Formula; Space group; Method; Result
Zr2FeCo3; R-3m, no. 166; vdW-DF-cx; "density of states N(E) averaged over approximately EF ± 0.4 eV 1.178 states/eV per atom; electron spin polarization in an energy window around EF -21.10 %; maximum atom-resolved spin moment 1.831 μB"
ordered Hf0.5Ti0.5Si; R-3m, no. 166; DFT (PBE); density of states N(E) averaged over approximately EF ± 0.4 eV 0.254 states/eV per atom